Zr_Hf at the 180° domain wall on (010) in polar orthorhombic Hf$_{0.5}$Zr$_{0.5}$O$_2$ (space group Pca2_1), with the tetragonal pattern kept and the polar layers in register, cations ordered in planes that alternate along c, at -2% biaxial strain across the polar axis, charge 0, defect at (0, 0, 0) of the non-polar parent's cell, one defect per 53 Å² of wall; r2SCAN+rVV10; shortest bond of Zr (at its best place at the wall) 2.07 Å; Bader charge of Zr (at its best place at the wall) 2.70 e; shortest bond of Zr (in its preferred domain) 2.02 Å; Bader charge of Zr (in its preferred domain) 2.69 e